Calculated properties

quartz (SiO2) in P3_221, platinum interstitial defect (Pt_i), charge +1, spin 1/2, about C2 symmetry, nucleus: O with 2 Si at 1.61 to 1.63 Å, 2.67 Å from the atom with the most spin, mean of 2 alike | PBEsol on HSE06 geometries | ¹⁷O isotropic hyperfine coupling constant -23.6 MHz | b(¹⁷O) in A∥ = a + 2b -3.85 MHz | ¹⁷O quadrupolar coupling constant CQ -5.26 MHz | atomic spin population (Voronoi partitioning) 0.029 electrons
m-HfO2, iron interstitial defect (Fe_i), charge +1, spin 3/2, about Ci symmetry, nucleus: O with 1 Fe at 2.01 Å and 3 Hf at 2.09 to 2.18 Å, 2.01 Å from the atom with the most spin, mean of 2 alike | DD-PBE0 on HSE06 geometries | ¹⁷O isotropic hyperfine coupling constant -9.81 MHz | b(¹⁷O) in A∥ = a + 2b -1.92 MHz | atomic spin population (Voronoi partitioning) 0.045 electrons